defect chalcopyrite HgGa2Te4 (space group I-4) | DFT-LDA | volume per atom 30.7 Å³ per atom
barium monoferrite (BaFe2S4), +0.8% equibiaxial strain in (001) | GGA-PBE | direction-averaged hole mass m_h (harmonic mean) 2.254 mₑ | largest local spin magnetic moment μ_spin 2.607 Bohr magnetons | E_strained − E_unstrained 0.428 meV per atom | mean in-plane stress σ_∥ (positive = tensile) 0.542 GPa